DFT results

At the RPA@PBEsol//r2SCAN+rVV10 level, EtOH adsorbed on Si(100)-(2×1), with one H on each dimer atom (intact molecule, surface coverage 0.85 nm^-2) (remark: not checked against measurements) shows an adsorption energy, defined as E(adsorbate/surface) − E(surface) − E(free adsorbate) of -0.23 eV.
At the r2SCAN+rVV10 level, Pt(MeCp)Me3 adsorbed on β-Si3N4(0001) with 6.0 F and 6.0 NH per nm² (coverage 0.67 per nm², intact) (remark: not checked against measurements) shows an adsorption energy, defined as E(adsorbate/surface) − E(surface) − E(free adsorbate) of -0.60 eV.
At the r2SCAN+rVV10 in VASP level, CF3COOH adsorbed on amorphous HfO2 with 6.7 OH per nm² (coverage 0.84 per nm², intact) (remark: not checked against measurements; one small patch, and a learned potential made the glass; at best metastable, as a reacted form is lower in r2SCAN+rVV10; a bond of the surface opens) shows an adsorption energy, defined as E(adsorbate/surface) − E(surface) − E(free adsorbate) of -1.36 eV.
According to r2SCAN+rVV10, adsorbed SiF3 on hydroxylated alpha-Al2O3(0001), 15.3 bridging OH/nm² (intact molecule, surface coverage 0.73 nm^-2) (remark: not checked against measurements) has an adsorption energy, defined as E(adsorbate/surface) − E(surface) − E(free adsorbate) of -0.99 eV.